DFT results

compound & space group & system & theory & remark & result \\
\hline
Pd$_3$Se$_2$ & R32, rhombohedral & (0001) surface plane, 13.0 Å thick film & HSE06 & - & density of states within about 0.2 eV of the Fermi level 0.521 states/eV per atom \\
Cs$_3$K$_2$AuAs$_2$ & R$\bar{3}$m, rhombohedral & (11$\bar{2}$0) surface plane, 8.9 Å thick film & PBEsol & - & surface energy 0.33 J/m2 \\
Hf$_4$CN$_3$ & C2/m, monoclinic & neutral vacancy on the hafnium sublattice (V$_\text{Hf}$) (site 4 of 4), 48-site supercell & HISS & - & density of states within about 0.4 eV of the Fermi level 0.187 states/eV per atom \\
Ba$_2$SrPd$_4$Sn$_3$ & P$\bar{4}$m2, tetragonal & neutral vacancy on the palladium sublattice (V$_\text{Pd}$) (site 3 of 3), 30-site supercell & r2SCAN & - & density of states within about 0.4 eV of the Fermi level 0.614 states/eV per atom \\
Pt3Cu & Cmmm & - & HISS & - & density of states within about 0.4 eV of the Fermi level 0.557 states/eV per atom \\
MgWRh$_2$ & P4/mmm, tetragonal & (110) surface plane, 4.0 Å thick film & HISS & - & work function 4.51 eV \\
Cs$_2$TcFCl$_5$ & I4mm, tetragonal & - & r2SCAN & - & volume 29.5 Å³/atom \\
WReS$_2$Se$_2$ & Cm, monoclinic & two-dimensional crystal, 1 monolayer & rev-vdW-DF2 & - & calculated band gap 0.00 eV \\
CdSnGe2O7 & Imma & neutral Sn-on-Cd antisite, 44-atom cell & MS0 & - & calculated widest gap near the Fermi level 0.831 eV; calculated gap between filled and empty levels 0.474 eV \\
Sc$_2$HfN$_3$ & P$\bar{3}$m1, trigonal & neutral vacancy on the scandium sublattice (V$_\text{Sc}$), 24-site supercell & r2SCAN & - & mean outward shift of the defect site's first shell of neighbours 0.114 Å; largest shift of a host atom 0.120 Å \\
PtNiC$_6$N$_6$ & Fm$\bar{3}$m, cubic & neutral vacancy on the nitrogen sublattice (V$_\text{N}$), 28-site supercell & r2SCAN & - & calculated gap between filled and empty levels 1.258 eV \\
Hf$_2$Zr$_2$WC$_5$ & R3m, rhombohedral & hafnium-site molybdenum (Mo$_\text{Hf}$) (site 2 of 2), 1 out of 6 & optB86b-vdW & doubtful: it includes the strain energy of another functional's geometry & substitution energy 2.04 eV \\
Cd$_4$HfSnO$_8$ & P2/m, monoclinic & - & PBEsol & - & calculated widest gap near the Fermi level 0.949 eV; calculated gap between filled and empty levels 0.949 eV \\
CaTi$_2$WO$_8$ & C2/m, monoclinic & (100) surface plane, 3.5 Å thick film & MGGAC & - & calculated smallest direct gap 1.359 eV \\
Ba2MnWO6 & I4/mmm, No. 139 & - & HSE06 & not the ground state; doubtful & calculated widest gap near the Fermi level 2.199 eV \\
Pt$_4$NiAl$_2$Co$_3$ & Amm2, orthorhombic & - & PBEsol+DMFT & - & largest lasting moment of a d shell in the paramagnet 1.443 μB; largest instantaneous moment of a d shell 1.827 μB; mass enhancement of the quasiparticles 3.903 \\
SrYPb$_6$ & Fm$\bar{3}$m, cubic & lead-site silver (Ag$_\text{Pb}$), 1 out of 24 & r2SCAN & - & density of states within about 0.4 eV of the Fermi level 0.429 states/eV per atom \\
perovskite YFeO$_3$ & - & (001) surface plane, 10.3 Å thick film & PBEsol & - & mean distance to the nearest neighbour 1.964 Å; distance between the film's outermost nuclei 9.606 Å; shortest distance between two atoms 1.852 Å \\
Li2Sn2Se3 & P-1 & Pb substituting for Sn, 1 in 10 & HSE06 & doubtful: the cells may differ in a second way, such as a distortion that only some of them made, so their differences needn't come from the stated change & substitution energy -0.37 eV \\
BiMnO3 & Pnma & (001) surface, 5.4 Å film & HSE06 & doubtful: it includes the strain energy of another functional's geometry & surface energy 0.20 J/m2 \\
TiCu$_2$ & Cmcm, orthorhombic & - & PBEsol & - & volume 12.8 Å³/atom \\
In3Ga2N5 & Imm2 & neutral In-on-Ga antisite, 30-atom cell & RS-DDH & - & calculated widest gap near the Fermi level 1.025 eV; calculated gap between filled and empty levels 1.025 eV \\
Mo$_6$CuPt & Pm$\bar{3}$, cubic & - & r2SCAN & - & density 11.46 g/cm³; mean distance to the nearest neighbour 2.514 Å; lattice constant a 4.944 Å; mean distance from Pt to its 12 nearest neighbours 2.773 Å; mean distance from Cu to its 12 nearest neighbours 2.754 Å \\
Mg3La2Zn3 & R3m & neutral La-on-Mg antisite (next to 4 La, 4 Mg and 6 Zn), 32-atom cell & TM & - & density of states within about 0.4 eV of the Fermi level 0.504 states/eV per atom \\